First-principles data

With rev-vdW-DF2 with HSE06 band edges, we obtain for a substitutional Si impurity (Si_Ge) in diamond-cubic germanium in Fd3̄m (μ_i = μ_i(pure element) for every species) (remark: an unsure finite-size correction; not checked against measurements) a formation energy for E_F in the middle of the band gap of 0.02 eV and a most stable charge state with the Fermi level at midgap of 0.00 e. With rev-vdW-DF2 with HSE06 band edges, we obtain for interstitial Mo (Moᵢ) in zinc-blende indium monoarsenide in F4̄3m (μ_i = μ_i(pure element) for every species) (remark: a lower state may be missing; not checked against measurements) a formation energy for E_F in the middle of the band gap of 3.30 eV and a most stable charge state with the Fermi level at midgap of 3 e. With r²SCAN with HSE06 band edges, we obtain for Mo on Al's site in InAl7N8 in Cm (an ordered alloy, on the 4b site with 4 N neighbours at a mean 1.90 Å, with the pure elements as reservoirs) (remark: not checked against measurements) a formation energy for E_F in the middle of the band gap of 4.00 eV and a most stable charge state with the Fermi level at midgap of 1 e. With HSE, we obtain for N substituting for O (N_O) in α-tin(II) oxide in P4/nmm (μ_i = μ_i(pure element) for every species) (remark: an unsure finite-size correction; not checked against measurements) a formation energy for E_F in the middle of the band gap of 3.21 eV, a most stable charge state with the Fermi level at midgap of -1 e and a defect formation energy at the valence band maximum (q = -1) of 3.38 eV. Calculations on Rh substituting for C (Rh_C) in 4H-carborundum (Wyckoff 2a site with 4 Si neighbours, mean distance 1.89 Å, chemical potentials set to the elemental phases) with HSE (remark: a hybrid suits this metal reservoir poorly; not checked against measurements) yield a formation energy for E_F in the middle of the band gap of 3.23 eV, a most stable charge state with the Fermi level at midgap of 1 e, a defect formation energy at the valence band maximum (q = +1) of 1.66 eV, a defect formation energy at the valence band maximum (q = 0) of 4.12 eV and a defect formation energy at the valence band maximum (q = -1) of 6.71 eV. Calculations on interstitial Pt (Ptᵢ) in ferroelectric orthorhombic zirconium(IV) oxide (μ_i = μ_i(pure element) for every species) with r²SCAN with HSE06 band edges (remark: a lower state may be missing; not checked against measurements) yield a formation energy for E_F in the middle of the band gap of 5.86 eV and a most stable charge state with the Fermi level at midgap of 2 e. With r²SCAN+rVV10 with HSE06 band edges, we obtain for Ge substituting for S (Ge_S) in wurtzite cadmium monosulfide (μ_i = μ_i(pure element) for every species) (remark: not checked against measurements) a formation energy for E_F in the middle of the band gap of 4.11 eV and a most stable charge state with the Fermi level at midgap of 0.00 e. Calculations on interstitial K (Kᵢ) in sinoite (disilicon dinitride oxide) (μ_i = μ_i(pure element) for every species) with HSE (remark: a lower state may be missing; not checked against measurements) yield a formation energy for E_F in the middle of the band gap of 0.45 eV, a most stable charge state with the Fermi level at midgap of 1 e and a defect formation energy at the valence band maximum (q = +1) of -2.85 eV. With HSE, we obtain for interstitial Ru (Ruᵢ) in α-quartz germanium(IV) oxide (μ_i = μ_i(pure element) for every species) (remark: a lower state may be missing; a hybrid suits this metal reservoir poorly; not checked against measurements) a formation energy for E_F in the middle of the band gap of 2.89 eV, a most stable charge state with the Fermi level at midgap of 2 e, a defect formation energy at the valence band maximum (q = +4) of -5.33 eV, a defect formation energy at the valence band maximum (q = +3) of -5.12 eV, a defect formation energy at the valence band maximum (q = +2) of -2.96 eV and a defect formation energy at the valence band maximum (q = +1) of 0.67 eV. Calculations on C on Sb's site in orthorhombic Sb2Se3 in Pnma (on the 4c site with 5 Se neighbours at a mean 2.84 Å, with the pure elements as reservoirs) with rev-vdW-DF2 with HSE06 band edges (remark: not checked against measurements) yield a formation energy for E_F in the middle of the band gap of 3.57 eV and a most stable charge state with the Fermi level at midgap of 1 e. Calculations on interstitial Li (Liᵢ) in monoclinic hafnium(IV) oxide (μ_i = μ_i(pure element) for every species) with rev-vdW-DF2 with HSE06 band edges (remark: a lower state may be missing; not checked against measurements) yield a formation energy for E_F in the middle of the band gap of -0.91 eV and a most stable charge state with the Fermi level at midgap of 1 e. Calculations on Sb on As's site in In3AlAs4 in P-43m (an ordered alloy, with the pure elements as reservoirs) with rev-vdW-DF2 with HSE06 band edges (remark: not checked against measurements) yield a formation energy for E_F in the middle of the band gap of 0.66 eV and a most stable charge state with the Fermi level at midgap of 0.00 e. Calculations on Si substituting for Ti (Si_Ti) in tetragonal barium metatitanate in P4mm (μ_i = μ_i(pure element) for every species) with HSE (remark: the perfect host is probably unstable at 0 K; a hybrid suits this metal reservoir poorly; not checked against measurements) yield a formation energy for E_F in the middle of the band gap of 2.23 eV, a most stable charge state with the Fermi level at midgap of 0.00 e, a defect formation energy at the valence band maximum (q = +2) of 0.74 eV and a defect formation energy at the valence band maximum (q = 0) of 2.23 eV. Calculations on Br substituting for O (Br_O) in rutile titanium(IV) oxide in P4₂/mnm (μ_i = μ_i(pure element) for every species) with HSE (remark: not checked against measurements) yield a formation energy for E_F in the middle of the band gap of 4.02 eV, a most stable charge state with the Fermi level at midgap of 1 e, a defect formation energy at the valence band maximum (q = +1) of 2.32 eV and a defect formation energy at the valence band maximum (q = 0) of 5.54 eV. With rev-vdW-DF2 with HSE06 band edges, we obtain for Zr on Y's site in YAG (Y3Al5O12) in Ia-3d (with the pure elements as reservoirs) (remark: not checked against measurements) a formation energy for E_F in the middle of the band gap of 0.38 eV and a most stable charge state with the Fermi level at midgap of 1 e. Calculations on Cd substituting for Al (Cd_Al) in Al₇GaN₈ in Cm (ordered alloy, Wyckoff position 2a, coordinated by 4 N at an average distance of 1.90 Å, chemical potentials referenced to the elemental phases) with HSE (remark: a lower state may be missing; not checked against measurements) yield a formation energy for E_F in the middle of the band gap of 4.95 eV, a most stable charge state with the Fermi level at midgap of -1 e, a defect formation energy at the valence band maximum (q = +1) of 6.42 eV, a defect formation energy at the valence band maximum (q = 0) of 6.64 eV and a defect formation energy at the valence band maximum (q = -1) of 7.57 eV.